We ran vdW-DF2 on a nanosheet of CoSb2O3Br2 (remark: not the ground state) and found that its CBM depth below vacuum is 4.91 eV. We ran PBEsol+DMFT on Sn-site Co in NiAs-type IrSn (with 8.33% cobalt) and found that its maximum dynamically screened moment of a d shell in the paramagnetic state is 1.801 Bohr magnetons and its largest instantaneous d-shell moment m_inst is 2.000 Bohr magnetons. When a neutral Ca-on-Sn antisite in CaSnN2 in R-3m (28 atoms per supercell, pure elements as reference) is calculated with HSE06 (remark: doubtful: it includes the strain energy of another functional's geometry), the E_form is 2.03 eV. When Co5Pt3Pd2 in P4/mmm is calculated with r²SCAN, the lattice parameter along the a axis is 2.664 Å and the c is 18.70 Å. We ran LDA on a nanosheet of GST124 in Pbam (1 layer thick) and found that its theoretical E_gap is 0.31 eV. When Mg4TeS3 in Cm is calculated with HSE06, the theoretical E_gap is 2.81 eV. When Na substituting for Si in Ni3Si in Pm-3m (1 in 8) is calculated with PBEsol, the substitution energy E_sub is 4.40 eV. We ran rev-vdW-DF2 on Bi3S4 in C2/m and found that its near-Fermi-level density of states (DOS, window half-width ≈ 0.4 eV) is 0.295 states/eV per atom. When the (101) surface of Rh4Pt in I4/m (9.7 Å film) is calculated with PBEsol, the near-Fermi-level density of states (DOS, window half-width ≈ 0.2 eV) is 1.557 states/eV per atom. We ran LDA on a neutral O self-interstitial in NbWIrO9 in P3 (36-atom supercell) and found that its near-Fermi-level density of states (DOS, window half-width ≈ 0.4 eV) is 0.324 states/eV per atom. When Ca2MgIn6 in P-3m1 is calculated with PBEsol (remark: doubtful), the near-Fermi-level density of states (DOS, window half-width ≈ 0.2 eV) is 0.396 states/eV per atom. When Hf3ZrCo4Ni4In4 in P-43m is calculated with LDA (remark: doubtful), the atomic volume is 14.3 Å³ per atom.